DFT results

[r2SCAN meta-GGA] Sr3BiN in P63/mmc, no. 194, neutral point defect V(N): change of the net moment by a vacancy = 0.00 μB
[r2SCAN meta-GGA] tetragonal SrTiO3 in I4/mcm, no. 140, neutral point defect V(O): change of the net moment by a vacancy = 0.00 μB
[r2SCAN+rVV10] Mg3In2Se6 in R3, neutral Mg vacancy: change of the net moment by a vacancy = 0.00 μB
[r2SCAN meta-GGA] AlWO4 in C2/m, no. 12, neutral point defect V(O): change of the net moment by a vacancy = 0.00 μB
[r2SCAN meta-GGA] Ti4ON in I41md, no. 109, neutral point defect V(N): change of the net moment by a vacancy = 0.00 μB
[r2SCAN meta-GGA] Al8SbAs7 in F-43m, no. 216, neutral point defect V(Al): change of the net moment by a vacancy = 0.00 μB
[r2SCAN+rVV10] Rb2HfSe3 in Cmcm, no. 63, neutral point defect V(Se): change of the net moment by a vacancy = 0.00 μB
[HSE06 hybrid DFT] SnGeO4 in P-421m, no. 113, neutral point defect V(O): change of the net moment by a vacancy = 0.00 μB
[r2SCAN+U] MnSn(BO3)2 in R-3, neutral O vacancy: change of the net moment by a vacancy = 0.00 μB
[r2SCAN+rVV10] Cu2HgSnTe3S in Cm, no. 8, neutral point defect V(S): change of the net moment by a vacancy = 0.00 μB
[r2SCAN meta-GGA] Ba2CuScO4 in P4/mmm, no. 123, neutral point defect V(O): change of the net moment by a vacancy = 0.00 μB
[r2SCAN+rVV10] monoclinic InNbO4, neutral point defect V(In): change of the net moment by a vacancy = 1 μB
[r2SCAN meta-GGA] Gd3Pd2In3 in P-62m, no. 189, neutral point defect V(Pd): change of the net moment by a vacancy = 0.00 μB
[r2SCAN+rVV10] Na2Sn2Se3 in I213, no. 199, neutral point defect V(Se): change of the net moment by a vacancy = 0.00 μB
[r2SCAN+rVV10] Ca2LaN in P4/nmm, no. 129, neutral point defect V(N): change of the net moment by a vacancy = -1.53 μB
[r2SCAN+rVV10] Tl2BeGeTe4 in I-42m, neutral Ge vacancy: change of the net moment by a vacancy = 0.00 μB
[r2SCAN meta-GGA] Sc4TiN4 in I4/m, no. 87, neutral point defect V(N): change of the net moment by a vacancy = 0.81 μB
[HSE06+D3] Bi2Ge2S5 in P-3m1, no. 164, neutral point defect V(S): change of the net moment by a vacancy = 0.00 μB
[DFT (PBEsol)] MgTiN2 in R-3m, no. 166, neutral point defect V(N): change of the net moment by a vacancy = 0.00 μB
[r2SCAN+rVV10] Cd4TeSeS2 in I-4, no. 82, neutral point defect V(Cd): change of the net moment by a vacancy = 0.00 μB
[r2SCAN meta-GGA] NaGaTe2 in I4/mcm, no. 140, neutral point defect V(Ga): change of the net moment by a vacancy = 1 μB
[r2SCAN meta-GGA] Ag2O3 in Fdd2, no. 43, neutral point defect V(O): change of the net moment by a vacancy = 0.00 μB
[r2SCAN meta-GGA] Ba2MnO4 in I4/mmm, no. 139, neutral point defect V(O): change of the net moment by a vacancy = 0.00 μB
[r2SCAN meta-GGA] Sr3Pt4In4 in Immm, no. 71, neutral point defect V(In): change of the net moment by a vacancy = 0.00 μB